Computed values

Ag2Al3 (space group P1) by r2SCAN -> permittivity at 633 nm (ε1) -23, permittivity at 633 nm (ε2) 20
NaCrAsO (space group Pmma) by r2SCAN -> permittivity at 633 nm (ε1) 6.9, permittivity at 633 nm (ε2) 6.7
Mo2CrB2 (space group Immm) by r2SCAN -> permittivity at 633 nm (ε1) 1.4, permittivity at 633 nm (ε2) 23
Y3Se4 (space group C2/m) by r²SCAN+rVV10 -> permittivity at 633 nm (ε1) 3.6, permittivity at 633 nm (ε2) 1.2
La12Ir6Sn (space group Im-3) by r2SCAN -> permittivity at 633 nm (ε1) -2.6, permittivity at 633 nm (ε2) 18
Hf3Zr7Ga3Sb3 (space group P-62m) by r2SCAN -> permittivity at 633 nm (ε1) 4.4, permittivity at 633 nm (ε2) 21
Ca2Zr2BiSb (space group P4mm) by r²SCAN+rVV10 -> permittivity at 633 nm (ε1) 3.6, permittivity at 633 nm (ε2) 9.8
Ta2BC (space group Cmcm) by r2SCAN -> permittivity at 633 nm (ε1) 7.3, permittivity at 633 nm (ε2) 15
LaPtCuGa2 (space group P4/nmm) by r2SCAN -> permittivity at 633 nm (ε1) -9.0, permittivity at 633 nm (ε2) 16
SrMg2Ga4Al (space group R-3m) by r2SCAN -> permittivity at 633 nm (ε1) -16, permittivity at 633 nm (ε2) 28
Sc4SnSbTe2 (space group P2/m) by r²SCAN+rVV10 -> permittivity at 633 nm (ε1) 5.1, permittivity at 633 nm (ε2) 12
MgCrZn4 (space group F-43m) by r2SCAN -> permittivity at 633 nm (ε1) 5.0, permittivity at 633 nm (ε2) 30
Ti2VMo5 (space group I4/mmm) by r2SCAN -> permittivity at 633 nm (ε1) -3.4, permittivity at 633 nm (ε2) 28
PuBrCl (space group P3m1) by r²SCAN+rVV10 -> permittivity at 633 nm (ε1) 1.5, permittivity at 633 nm (ε2) 1.6
IrPdSi2 (space group Pmc21) by r2SCAN -> permittivity at 633 nm (ε1) 8.6, permittivity at 633 nm (ε2) 17
Ti6NbMo2 (space group P-3m1) by r2SCAN -> permittivity at 633 nm (ε1) -5.6, permittivity at 633 nm (ε2) 23